compound; symmetry; system; theory; remark; E_vac − E_CBM [eV]
Ga₂SeS; Pmn2₁; two-dimensional crystal, 2L; r2SCAN+D3(BJ); -; 3.70
InSb₂S₄F; -; two-dimensional crystal; HISS; -; 3.81
cadmium diiodide; -; neutral vacant Cd site (Va_Cd) in a sheet, cell size N_atoms = 36; r2SCAN+rVV10; -; 6.64
PbAt₂; R3̄m; two-dimensional crystal, 3L; r2SCAN+rVV10+SOC; -; 4.29
CsHg₂GaTe₄; I222; (001) face, thickness t = 18.9 Å; rMS-RPBEl; -; 3.63
KLiCu2Cl4; I222; (100) surface, 12.7 Å film; TM; -; 2.81
WMoVSe₆; -; two-dimensional crystal; HSEsol; doubtful: the k-mesh, or the interpolation on it, may be too coarse; 4.91
zirconium disulphide; -; Se-for-S substitution (Se_S) in a sheet, 2.08% Se doping; MS0; -; 5.14
RbKSc2As2O; I4mm; (100) surface, 4.3 Å film; r2SCAN; -; 1.27
scandium sesquitelluride; Immm; (010) face, thickness t = 17.3 Å; PBEsol; -; 4.72
Ga₃Al₂P₄Sb; Cm; (010) face, thickness t = 7.9 Å; HSE06; -; 3.97
PbHfO3; P21/m; (010) surface, 5.1 Å film; HSE06; -; 1.87
Ca2Hf3O8; C2/m; (110) surface, 16.4 Å film; HSE06; doubtful: the run may have ended in a false, metastable or unconverged electronic or spin state; 1.67
Ba2MgB2S6; C2/m; (100) surface, 14.9 Å film; HISS+SOC; -; 2.19
Ga₃Al₂N₂Sb₃; Cm; (010) face, thickness t = 5.7 Å; LDA; -; 4.60
InAlAsSb; R3m; (112̄0) face, thickness t = 6.5 Å; HSE06; -; 4.52
CsCdTlCl₆; P312; (112̄0) face, thickness t = 13.6 Å; PBEsol; -; 5.15
Li3NbO4; I4/mmm; (100) surface, 10.2 Å film; rev-vdW-DF2; -; 4.81
Pt₃TeS₄Se; -; neutral Te-on-Se antisite defect (Te_Se) in a sheet, cell size N_atoms = 36; HSE06; doubtful; 3.71
Ba2HfS2Se2; I4/mmm; (100) surface, 12.3 Å film; HSE06; -; 3.38
Mg₄ZnSe₅; I4̄m2; (100) face, thickness t = 6.2 Å; PBEsol; -; 3.58
sodium monophosphide; P2₁2₁2₁; (001) face, thickness t = 10.0 Å; PBEsol; -; 1.52
Sc₂InAlN₄; P4/mmm; (110) face, thickness t = 8.9 Å; HSE06; -; 2.89
CaZnO₂; P3₁21; (101̄0) face, thickness t = 11.0 Å; HISS; -; 1.80